Calculated properties

According to rev-vdW-DF2, the band of the Si-O stretch of O bonded to Ru and Si (mixed with the bend of OH bonded to Ru and Si; one mode per cell) at the reacting site after the step O-Ru(EtCp)* + N2H4 → O-Ru(NHNH2)* + EtCpH (earlier: Ru(EtCp)(dmpd) binds at O-H and loses dmpd as Hdmpd; dmpd = 2,4-dimethylpentadienyl) on α-cristobalite SiO2(101) with a single-silanol density of 4.9 nm⁻² (1.6 nm² surface cell) (remark: the product may have lower forms) has a mean length of the stretching bonds of 1.601 Å.